Simulation summary

MnSn2 in I4/mcm, Ta substituting for Mn, 1 in 8; GGA-PBEsol; density of states within about 0.4 eV of the Fermi level: 0.600 states/eV per atom; spin polarisation near the Fermi level: -20.98 %; net spin moment of the cell: 14.11 μB; largest spin moment on one atom: 2.637 μB